First-principles data

compound & space group & functional & remark & ΔH_mix relative to AgTlSe2 (R-3m) and AgTlTe2 (R-3m) [meV per atom] \\
\hline
Ag3SeTe5Tl3 & Cm & LDA & doubtful: it includes the strain energy of another functional's geometry & 3.193 \\